DFT results

| crystal | symmetry | case | method | near-Fermi-level density of states (DOS, window half-width ≈ 0.4 eV) [states/eV per atom] |
|---|---|---|---|---|
| trigonal ordered PtS0.5Se1.5 | P3m1 | Se_S[0], 24-atom cell | optB88-vdW | 0.235 |